DFT results

Within r²SCAN, hexagonal SrZnSi (P-6m2, hexagonal) is found to have a phonon-limited resistivity at 300 K along the best direction in r2SCAN of 42.04 μΩ cm, a ratio of the highest to the lowest resistivity by direction in r2SCAN of 2.11, a phonon-limited resistivity at 77 K by Ziman's formula in r2SCAN of 7.24 μΩ cm, a rise of the phonon-limited resistivity with temperature at 300 K in r2SCAN of 0.37 % per K, a Drude lifetime of the electrons at 300 K in r2SCAN of 12.1 fs and a plasma energy in r2SCAN of 2.82 eV.
Within r²SCAN, cubic Sc2BeZn (Fm-3m, cubic) is found to have a phonon-limited resistivity at 300 K along the best direction in r2SCAN of 24.08 μΩ cm, a ratio of the highest to the lowest resistivity by direction in r2SCAN of 1, a phonon-limited resistivity at 77 K by Ziman's formula in r2SCAN of 3.02 μΩ cm, a rise of the phonon-limited resistivity with temperature at 300 K in r2SCAN of 0.393 % per K, a Drude lifetime of the electrons at 300 K in r2SCAN of 9.7 fs and a plasma energy in r2SCAN of 4.59 eV.
cubic Rh2CdIn (Fm-3m, cubic) was studied in r²SCAN, where its phonon-limited resistivity at 300 K along the best direction in r2SCAN equals 3.68 μΩ cm, its ratio of the highest to the lowest resistivity by direction in r2SCAN equals 1, its phonon-limited resistivity at 77 K by Ziman's formula in r2SCAN equals 0.66 μΩ cm, its rise of the phonon-limited resistivity with temperature at 300 K in r2SCAN equals 0.353 % per K, its Drude lifetime of the electrons at 300 K equals 47.3 fs and its plasma energy in r2SCAN equals 5.30 eV.
Within r²SCAN, L12 LuPt3 (Pm-3m, cubic) is found to have a phonon-limited resistivity at 300 K along the best direction in r2SCAN of 15.34 μΩ cm.
tetragonal Nb3Re (P4/mmm, tetragonal) was studied in r²SCAN, where its phonon-limited resistivity at 300 K along the best direction in r2SCAN equals 6.23 μΩ cm, its ratio of the highest to the lowest resistivity by direction in r2SCAN equals 1.05, its phonon-limited resistivity at 77 K by Ziman's formula in r2SCAN equals 0.81 μΩ cm, its rise of the phonon-limited resistivity with temperature at 300 K in r2SCAN equals 0.37 % per K, its Drude lifetime of the electrons at 300 K in r2SCAN equals 13.5 fs and its plasma energy in r2SCAN equals 7.58 eV.
Within r²SCAN, tetragonal LaNi2B2C (lanthanum nickel borocarbide) (I4/mmm, tetragonal) is found to have a phonon-limited resistivity at 300 K along the best direction in r2SCAN of 14.62 μΩ cm, a ratio of the highest to the lowest resistivity by direction in r2SCAN of 1.68, a phonon-limited resistivity at 77 K by Ziman's formula in r2SCAN of 2.05 μΩ cm, a rise of the phonon-limited resistivity with temperature at 300 K in r2SCAN of 0.41 % per K, a Drude lifetime of the electrons at 300 K in r2SCAN of 13.8 fs and a plasma energy in r2SCAN of 4.59 eV.
Within r²SCAN, LaCuSn (P63/mmc) is found to have a phonon-limited resistivity at 300 K along the best direction in r2SCAN of 25.18 μΩ cm, a ratio of the highest to the lowest resistivity by direction in r2SCAN of 3.88, a phonon-limited resistivity at 77 K by Ziman's formula in r2SCAN of 6.52 μΩ cm, a rise of the phonon-limited resistivity with temperature at 300 K in r2SCAN of 0.35 % per K, a Drude lifetime of the electrons at 300 K in r2SCAN of 36.2 fs and a plasma energy in r2SCAN of 2.01 eV.
Within r²SCAN, hexagonal LaPd2Al3 (P6/mmm, hexagonal) is found to have a phonon-limited resistivity at 300 K along the best direction in r2SCAN of 14.37 μΩ cm, a ratio of the highest to the lowest resistivity by direction in r2SCAN of 1.13, a phonon-limited resistivity at 77 K by Ziman's formula in r2SCAN of 2.52 μΩ cm, a rise of the phonon-limited resistivity with temperature at 300 K in r2SCAN of 0.364 % per K, a Drude lifetime of the electrons at 300 K of 10.1 fs and a plasma energy in r2SCAN of 5.57 eV.